Calculated properties

| Crystal | System | Functional | Result |
|---|---|---|---|
| gaseous BMe2 | name: dimethylboron | ωB97M-V//ωB97X-D3(BJ) | energy of the relaxed cation relative to the cation at the neutral geometry -1.27 eV |
| gaseous IrOBr3 | name: tribromooxoiridium | ωB97M-V//ωB97X-D3(BJ) | energy of the relaxed cation relative to the cation at the neutral geometry -0.20 eV; E(anion//anion) − E(anion//neutral) -0.75 eV |
| gaseous Ge(SiH3)4 | name: tetrakis(silyl)germane | ωB97M-V//ωB97X-D3(BJ) | energy of the relaxed cation relative to the cation at the neutral geometry -0.93 eV |
| gaseous Mo(CO)5(OH2) | name: aquapentacarbonylmolybdenum | ωB97M-V//ωB97X-D3(BJ) | energy of the relaxed cation relative to the cation at the neutral geometry -0.43 eV; anion total energy change from the neutral's equilibrium geometry to its own (a weakly bound complex of fragments) -0.52 eV |